rev-vdW-DF2 predicts that SiHCl3 adsorbed on Mo(321) (remark: some starts fell apart, so it may be short-lived) has a shortest bond from adsorbate Cl to surface Mo of 2.62 Å, a longest Cl-Si bond length within the adsorbate of 2.11 Å and a Si-H bond length within the adsorbate of 1.50 Å.

B2GP-PLYP-D3(BJ)//ωB97X-D3(BJ) gives gas-phase negative ion formation via e⁻ + ScFCl₂ → ScCl₂ + F⁻ (remark: not checked against measurements) a thermochemical threshold energy at 0 K of 3.53 eV.

DD-RSH-CAM predicts that a bismuth-on-tungsten substitution in 2H-tungsten diselenide (remark: spin-orbit coupling matters here, and is left out; a lower state may be missing; a charge may not be stable; this method missed its lab check) has a transition level above valence band (+1/0) of 0.04 eV and a transition level below conduction band (+1/0) of 1.47 eV.

r2SCAN meta-GGA predicts that Ti on Al's site in Al (Fm-3m) (remark: the same calculation in PBEsol missed its lab check) has an isotropic principal value of the elastic dipole (positive if it expands the crystal) of 0.4 eV.

r²SCAN-D4/SMD//B3LYP-D4 predicts that the breaking of the Ge-H bond by aqueous HF₂⁻ in germanium modeled as the cluster Ge(GeH₃)(OH)₂-H (extra explicit waters: 3, etchant: 1 M, mechanism: direct (no adduct), path: alternative to the lowest found) (remark: this method missed its lab check; ωB97M-V's barriers for Ge and SiGe are far above those from measured etch rates) has a Gibbs energy barrier at 25 °C (largest rise from the reactants or any minimum reached first) of 98.1 kJ/mol.

DFT (PBEsol) predicts that tetragonal (P42/nmc) ZrO2 with Ge on 3.12% of the cation sites and Ti on 3.12% of the cation sites (stress-free, one quasi-random Zr30GeTiO64 cell) (remark: the same calculation in r2SCAN+rVV10 missed its lab check; the cell is held, and may deform if free) has a mean static permittivity (at fixed strain) of 48.2, a lowest principal static permittivity (at fixed strain) of 20.7, a middle principal static permittivity (at fixed strain) of 60.5 and a highest principal static permittivity (at fixed strain) of 63.6.

transition-state theory on ωB97M-V//r²SCAN+rVV10 gives MoO2Br2 adsorbed on a full inhibitor layer of acetylacetone (enol) (bound by Hacac + OH* → C5H7O2* + H2O; 3.6 per nm²), less one molecule per cell, on a-Al₂O₃ with a surface OH coverage of 7.2 per nm² (1.11 nm² surface unit cell) (remark: not checked against measurements; one patch of a glass that a learned potential made; the slab has a lower form; with estimated vibrations) a Arrhenius activation energy of molecular desorption (400 °C) of 1.21 eV, a log10 of the rate constant of molecular desorption in s⁻¹ (250 °C) of 6.2, a log10 of the rate constant of molecular desorption in s⁻¹ (400 °C) of 8.9 and a log10 of the rate constant of molecular desorption in s⁻¹ (550 °C) of 10.5.

LAK on r²SCAN geometries predicts that a Ga atom (bonded to 5 O; 3.96 Å from the defect) at an O vacancy (charge 0; the missing O was bonded to 1 In and 3 Zn; nearest metals Zn at 1.6 Å, In at 1.7 Å, Zn at 1.8 Å, Zn at 2.8 Å and Zn at 3.3 Å) in a-InGaZnO₄ (remark: such values missed their lab check; a learned potential made the glass; includes a lasting rearrangement of the glass) has a quadrupole coupling C_Q of ⁷¹Ga of 3.7 MHz.

harmonic transition-state theory on RPBE//rev-vdW-DF2 gives the reaction CH3CH* → CH3* + CH* on Al/Rh-terminated RhAl(110) a log10 of the forward rate constant in s⁻¹ (200 °C) of -1.0, a log10 of the forward rate constant in s⁻¹ (300 °C) of 1.5, a log10 of the forward rate constant in s⁻¹ (400 °C) of 3.3 and a log10 of the backward rate constant in s⁻¹ (300 °C, per site at unit coverages) of 6.2.

r²SCAN-D4/SMD//B3LYP-D4 with 12 explicit outer waters predicts that the aqueous equilibrium [Fe(H2O)6]³⁺ + S2O3²⁻ ⇌ [Fe(S2O3)(H2O)5]⁺ + H2O (ligand, in any protonation state: thiosulfate) (remark: the same calculation in ωB97M-V/SMD missed its lab check; the method's mean absolute error on like measurements is 1.9 log units) has a log10 of the binding constant at 25 °C of 6.5.

r²SCAN+rVV10 predicts that a wurtzite-structured GaN(0001) thin film with boron-terminated ZrB₂(0001) top and bottom electrodes shorted together (t = 8 cation planes, ZrB₂ (AlB₂ type) strained to film, abrupt, single-domain, planes numbered along +P) (remark: not checked against measurements) has a density of states at the Fermi level in cation plane 7 of 0.0026 per eV per cation and a density of states at the Fermi level in cation plane 8 of 0.021 per eV per cation.

LAK on r²SCAN geometries gives an O atom (bonded to 3 In at 2.03 to 2.18 Å) in a-In₂O₃ (quenched structure 2, no defects) (remark: such values missed their lab check; a learned potential made the glass) a quadrupole coupling C_Q of ¹⁷O of 5.61 MHz.

transition-state theory with Eckart tunneling on ωB97M-V//ωB97X-D3(BJ) (ωB97X-V for some structures) gives the gas-phase ligand exchange WOF4 + Zn(C2H5)2 → WO(C2H5)F3 + Zn(C2H5)F (remark: not checked against measurements) a log10 of the rate constant in cm³ molecule⁻¹ s⁻¹ (100 °C, high-pressure limit) of -17.6, a log10 of the rate constant in cm³ molecule⁻¹ s⁻¹ (200 °C, high-pressure limit) of -17.2, a log10 of the rate constant in cm³ molecule⁻¹ s⁻¹ (300 °C, high-pressure limit) of -16.9 and a log10 of the rate constant in cm³ molecule⁻¹ s⁻¹ (400 °C, high-pressure limit) of -16.6.

r²SCAN-D4//ωB97X-D3(BJ) predicts that dissociative electron ionisation of an isolated C₂H₄ molecule giving neutral C₂H₃, H⁺ and 2 outgoing electrons (parent molecule: ethylene) has a thermochemical threshold energy at 0 K of 18.07 eV.

PBE0-D3(BJ)//ωB97X-D3(BJ) gives the gas-phase dissociative ionization e⁻ + MoCpF → MoCp⁺ + F + 2 e⁻ (remark: not checked against measurements) a thermochemical threshold energy at 0 K of 12.17 eV.

HSE06 hybrid DFT gives a defect pair of a substitutional boron dopant and a substitutional sulfur dopant in silicon (q = 0, S = 1/2, approximately C_3v symmetry) (remark: probably depends on the cell's size) a net spin on all the B atoms of 0.29 electrons, a net spin on all the S atoms of 0.03 electrons and a net spin on all the Si atoms of 0.69 electrons.